CoRuV₄ (space group P4/mmm); SevenNet-0 (machine-learned potential) (remark: without LO-TO splitting); highest zone-center phonon: 228 cm⁻¹
AlInO₃ (space group R3c); MACE-MPA-0 (machine-learned potential) (remark: without LO-TO splitting); highest zone-center phonon: 650 cm⁻¹